r²SCAN predicts that the (1 1 1) face of Ba2NaO6Re (space group Fm-3m) (terminated by a half layer of Na over Ba, from the bulk band edges) has a valence band maximum below the vacuum level of 3.99 eV.
r²SCAN predicts that the (1 1 0) face of ScZn12 (space group I4/mmm) (terminated by 2 Zn over 2 Zn and ScZn2) has a work function of 4.23 eV.
r²SCAN predicts that a randomly mixed alloy of ZrZnV (space group Fd-3m) has an alloy mixing energy E_mix of 15.8 meV atom⁻¹, a regular solution parameter Ω of 0.095 eV per shared site, a density ρ of 6.78 g/cm^3 and a volume in excess of the Vegard's law prediction of 0.0 %.
HSE06 predicts that the (1 1 -2) face of C3H5LiO4 (space group P21/c) (terminated by H (out of Li2H5CO) over Li2H4CO (out of Li2H5CO) and HO3, from the bulk band edges) has a valence band maximum below the vacuum level of 7.58 eV.
r2SCAN+rVV10 gives the (4 0 -1) face of SnTe4Y2 (space group C2/m) (terminated by a half layer of Sn over Te) a surface energy γ of 0.36 J m⁻².
r²SCAN predicts that a dilute solid solution of cobalt in AlCTi3 (space group Pm-3m) (remark: it replaces Al; with a chemical potential of -0.95 eV for the replaced atom) has a solution energy referenced to the solute's elemental chemical potential of 0.08 eV.
r²SCAN predicts that a random alloy of Fe0.25La0.75Pd3 (space group Pm-3m) has a V/N of 17.5 Å3/atom.
r²SCAN gives the (110) surface of Dy3InN (space group Pm-3m) (ending in DyInN over 2 Dy) a work function of 3.20 eV.
r²SCAN predicts that the (0 0 1) face of orthorhombic-I HfO2 (space group Pbca) (terminated by O over O and Hf) has an energy of occupied surface states above the valence band maximum of 0.68 eV and a mean in-plane tensile surface stress of 0.2 N/m.
r2SCAN with HSE06 band edges gives H_i in half-Heusler PtSbSc (space group F-43m) (in the growth that favours it most) a formation energy for E_F in the middle of the band gap of 1.77 eV.
HSE06 gives the (1 0 1) face of AlCo2SbTa2 (space group I-42d) (terminated by a half layer of Co over TaSb, Co and TaAl, from the bulk band edges) a valence band maximum below the vacuum level of 4.76 eV.
r²SCAN gives the (0 1 0) face of CMo2 (space group Pbcn) (terminated by CMo2 over CMo2) a mean in-plane tensile surface stress of 1.3 N/m.